Calculated properties

a-InGaZnO4, O atom (neighbours Zn at 1.92 Å (which has 4 O), In at 2.06 Å (5 O), In at 2.18 Å (6 O); 2.48 Å from the defect) at interstitial H (charge 0; as H on metal; nearest metals Zn at 1.7 Å, Zn at 1.8 Å, In at 2.4 Å, Zn at 2.5 Å and In at 3.2 Å) / LAK on r²SCAN geometries (remark: a learned potential made the glass; this form is never the stable one in HSE06) / net s spin on the atom (in its PAW sphere): 0.003 electrons / net p spin on the atom (in its PAW sphere): 0.100 electrons